DFT results

Calculations on Br in I4/mmm, #139 with HSE06+D3(BJ) (remark: doubtful: it includes the strain energy of another functional's geometry) yield an energy relative to the Cmce phase of 295.8 meV/atom.
Calculations on CS₂ in P6₃/mmc, #194 with LAK (remark: doubtful: it includes the strain energy of another functional's geometry) yield an energy relative to the Cmce phase of 1880 meV/atom.